First-principles data

We ran PBEsol on a Li_i^{×} center in SrZrTeO6 in P312, trigonal (27-atom supercell, elemental reference states) and found that its E_form is -1.5 eV. When a Ti_Ir^{×} center in intermetallic Ti3Ir in Immm, orthorhombic (36-atom supercell, Ti-rich conditions) is calculated with PBEsol, the E_form is 0.3 eV. When a Vac_Mo^{×} center in vanadium molybdenum silicide (V2MoSi) in Ama2, orthorhombic (32-atom supercell, elemental reference states) is calculated with LDA (remark: doubtful: it includes the strain energy of another functional's geometry), the E_form is 3.5 eV. When a V_In^{×} center in zirconium indium carbide (Zr3InC) in Pm-3m, cubic (40-atom supercell, elemental reference states) is calculated with HSE06 (remark: doubtful: it includes the strain energy of another functional's geometry), the E_form is 3.9 eV. We ran PET-OMat-S (machine-learned potential) on a V_Rb^{×} center in rubidium sodium arsenide (RbNa5As2) in Immm, orthorhombic (32-atom supercell, elemental reference states) and found that its E_form is 1.5 eV. When an Y_Sb^{×} center in yttrium gallium antimonide (YGa2Sb) in P4/mmm, tetragonal (32-atom supercell, elemental reference states) is calculated with LDA (remark: doubtful: it includes the strain energy of another functional's geometry), the E_form is 0.3 eV. When a V_O^{×} center (next to 6 Mg) in magnesium zinc oxide (Mg2ZnO3) in P-3m1, trigonal (24-atom supercell, elemental reference states) is calculated with r2SCAN, the E_form is 7.5 eV. We ran SevenNet-l3i5 (machine-learned potential) on a neutral Pt-on-Fe antisite (next to 4 Fe and 8 Pd) in Fe3PtPd2 in Pmmm (36-atom cell, from the pure elements) and found that its E_form is -0.3 eV. When a V_O^{×} center (site 2 of 4) in barium calcium tin oxide (BaCaSn2O6) in Pmn21, orthorhombic (40-atom supercell, elemental reference states) is calculated with AM05 (remark: doubtful: it includes the strain energy of another functional's geometry), the E_form is 3.9 eV. We ran PBEsol on a Li_i^{×} center in FePO4 in P-1, triclinic (36-atom supercell, elemental reference states) and found that its E_form is -2.5 eV. When a V_Cs^{×} center (next to 2 H) in Cs4TeHI in I4mm, tetragonal (35-atom supercell, elemental reference states) is calculated with SevenNet-l3i5 (machine-learned potential), the E_form is 1.6 eV. We ran r2SCAN on a V_Ag^{×} center in intermetallic BaAg2Sn3 in P6/mmm, hexagonal (36-atom supercell, elemental reference states) and found that its E_form is -0.1 eV. We ran PET-OMat-S (machine-learned potential) on a V_S^{×} center in Eu2O2S in P-3m1, trigonal (30-atom supercell, elemental reference states) and found that its E_form is 0.2 eV. When a Sc_Zr^{×} center in scandium zirconium tantalum oxide (ScZrTaO6) in P42nm, tetragonal (36-atom supercell, elemental reference states) is calculated with PBEsol, the E_form is 2.2 eV. We ran PBEsol on a neutral Cu-on-Al antisite (next to 3 Al, 7 Cu and 1 Ru) in RuCu4Al5 in Cm (30-atom cell, from the pure elements) and found that its E_form is 1.1 eV. We ran r2SCAN on a neutral Al vacancy (site 3 of 3) in Ti2AgAl3 in Amm2 (36-atom cell, from the pure elements) and found that its E_form is 2.5 eV. When an O_i^{×} center in intermetallic BaSrZn2 in P4/mmm, tetragonal (32-atom supercell, elemental reference states) is calculated with PBEsol, the E_form is -4.0 eV. We ran rVV10 on a neutral Nb vacancy (site 1 of 2) in TaNb2WSe8 in Pmm2 (48-atom cell, from the pure elements) (remark: doubtful: this method may have relaxed the cell to another structure than the given one) and found that its E_form is 4.0 eV. We ran PBEsol on a neutral S vacancy (site 2 of 3) in Mg3Zn3S5Se in Cm (36-atom cell, from the pure elements) and found that its E_form is 3.9 eV. We ran HSE06 on a neutral Ti vacancy (site 5 of 5) in Ti5NbCN5 in P3m1 (48-atom cell, from the pure elements) (remark: doubtful: it includes the strain energy of another functional's geometry) and found that its E_form is 3.0 eV. When a V_Al^{×} center (next to 6 Al and 6 Ti) in titanium molybdenum aluminum carbide (Ti3Mo2Al2C3) in R3m, rhombohedral (40-atom supercell, elemental reference states) is calculated with r2SCAN+D3(BJ), the E_form is 3.4 eV. When a Ru_Co^{×} center (next to 8 Al, 4 Co and 2 Ru) in intermetallic RuCoAl2 in Pmm2, orthorhombic (24-atom supercell, elemental reference states) is calculated with LDA (remark: doubtful: it includes the strain energy of another functional's geometry), the E_form is 0.0 eV. When a V_Sb^{×} center (next to 1 Al and 3 In) in In5Al2As4Sb3 in Cm, monoclinic (28-atom supercell, elemental reference states) is calculated with r2SCAN+SOC, the E_form is 2.7 eV. When a neutral Ta vacancy (next to 2 Ir and 6 Mo) in Ta4Mo3Ir in Pmmm (32-atom cell, from the pure elements) is calculated with HSE06 (remark: doubtful: it includes the strain energy of another functional's geometry), the E_form is 5.2 eV.